Simulation summary

compound, system, functional, remark, result
clean InP(110) with adsorbed SiCl₄, "molecular adsorption, coverage 0.68 nm⁻²", r²SCAN+rVV10, "at best metastable, as a reacted form is lower in r2SCAN+rVV10", net Bader charge on the adsorbate -0.01 e; vacuum level shift on adsorption -0.34 eV
the gas-phase reaction InCl(NMe2)2 → In(NMe2)2 + Cl, -, a collision-limit estimate on PBE0-D3(BJ), not checked against measurements; a structure keeps a stray imaginary mode, log10 of an upper bound on the high-pressure rate constant in s⁻¹ (200 °C) -25.2; log10 of an upper bound on the high-pressure rate constant in s⁻¹ (300 °C) -17.8; log10 of an upper bound on the high-pressure rate constant in s⁻¹ (400 °C) -12.6
Si-O bond-breaking step in the wet etch of Si(OSiH₃)₂(CH₃)-OSiH₃ (cluster model of an organosilicate low-k dielectric) by aqueous HF₂⁻ with NH₄⁺, "with 3 extra water molecules treated explicitly, 1 mol L⁻¹ preassembled etchant, via an associative pathway", ωB97M-V/C-PCM//B3LYP-D4, this method missed its lab check; the change with temperature is unreliable, "log10 of the Eyring rate per bond in s⁻¹ (80 °C, 1 mol/L of preassociated etchant) 0.3"
pristine TiN(100), "reaction Ru(EtCp)(dmpd) → Ru(EtCp)* + dmpd* (Ru(EtCp)(dmpd) = (2,4-dimethylpentadienyl)(ethylcyclopentadienyl)ruthenium) at a full inhibitor layer of aniline (bound by aniline → C6H6N* + ½ H2; 4.5 per nm²), less one molecule per cell,, A = 1.78 nm² per cell", rev-vdW-DF2//r²SCAN+rVV10, "not checked against measurements; a structure isn't fully relaxed; from a constrained structure, not a true saddle; its electronic state is in doubt; the inhibitors move aside, over an unknown barrier", activation barrier (from the adsorbed state) 4.42 eV
low-density amorphous InGaZnO₄ (5.53 g/cm³), "O atom (bonded to 4 In; 3.16 Å from the defect) at interstitial H (charge -1; as H on metal; nearest metals In at 1.8 Å, In at 2.3 Å, Ga at 3.2 Å, Zn at 3.5 Å and Ga at 3.5 Å)", HSE06 on r²SCAN geometries, such values missed their lab check; a learned potential made the glass; usually not the lowest form at this charge, quadrupole coupling C_Q of ¹⁷O 2.87 MHz
aqueous-phase Si(OSiH₃)₃-H, "starting structure, before any attack on the bond at the dash", ωB97M-V/SMD//B3LYP-D4, -, Si-H Wiberg bond order (bond to the leaving group) 0.85; intrinsic atomic orbital charge on the central Si 1.69 e; intrinsic atomic orbital charge on the leaving H -0.19 e; HOMO energy -10.949 eV; LUMO energy (may be a diffuse state) 0.882 eV
Cu2O(100) with 5.6 bridging OH per nm² (a model of copper's native oxide), "inhibitor layer of (dimethylamino)trimethylsilane (bound by SiMe3(NMe2) + H* → SiC3H9* + C2H7N), 1.43 nm² cell", optB88-vdW//r²SCAN+rVV10, r2SCAN+rVV10 missed its lab check on layers' densities and losses, saturation coverage (until sites run out or further molecules gain over 0.5 eV less than the first) 2.8 molecules per nm²
amorphous In-Ga-Zn oxide (In:Ga:Zn = 1:3:6), "Ga atom (bonded to 4 O; 3.49 Å from the defect) at an O vacancy holding one H (charge +1; as H on metal; the missing O was bonded to 2 Ga and 2 Zn; nearest metals Ga at 1.8 Å, Ga at 2.3 Å, Zn at 2.3 Å, Zn at 2.5 Å and Zn at 3.2 Å)", HSE06 on r²SCAN geometries, such values missed their lab check; a learned potential made the glass, quadrupole coupling C_Q of ⁷¹Ga -17.2 MHz
zinc-blende Si₀.₅Ge₀.₅, "Mn-on-Si substitution, chemically ordered alloy, total spin moment of 2 μ_B in the +1 charge state and 3 μ_B in the 0 charge state", r2SCAN, may be a broken-symmetry spin state; one charge would lose its carrier to a band; such values missed their lab check, "relaxation energy (charge +1, from the geometry of charge 0) 0.02 eV; Huang Rhys factor (charge +1, from the geometry of charge 0) 0.94; effective phonon energy (charge +1, along the +1/0 configuration coordinate) 26 meV; relaxation energy (charge 0, from the geometry of charge +1) 0.02 eV; Huang Rhys factor (charge 0, from the geometry of charge +1) 0.95; effective phonon energy (charge 0, along the +1/0 configuration coordinate) 26 meV"
second intermediate of Ga-As bond breaking in the aqueous etching of GaAs by H₃PO₄ (modeled with the GaCl₂(H₂O)-AsH₂ cluster), "3 further explicit waters, etchant at 1 mol/L, a path on which the metal first binds the new group; at this point: with the bond whole and a new group other than water on the metal", B3LYP-D4/C-PCM, -, Ga-As distance (bond to the leaving group) 2.456 Å
(101) surface of α-cristobalite SiO₂ with a single-silanol density of 4.9 nm⁻², "Cl atom (in CH3Cl3MoO; bonded to Mo; accepting an H bond from O; one of 3 alike) of the adsorbed product of the step O-MoCl4* + MeOH → O-MoCl3(OMe)* + HCl (earlier: MoCl5 binds at O-H and loses Cl as HCl), surface concentration Γ = 0.61 nm⁻²", r²SCAN ΔSCF on r²SCAN+rVV10 geometries, "its lab check passed, but had no case like this; the product may have lower forms", "core-level Cl 2p3/2 binding energy (from the vacuum level of the adsorbate-free surface, calibrated to one measured line) 204.48 eV"
rutile MgF₂, Zr-on-Mg substitution, HSE06, less sure for a partly filled d or f shell; the host's gap may be too narrow, transition level above valence band (+2/+1) 5.34 eV; transition level below conduction band (+2/+1) 4.12 eV; transition level above valence band (+1/0) 7.91 eV; transition level below conduction band (+1/0) 1.55 eV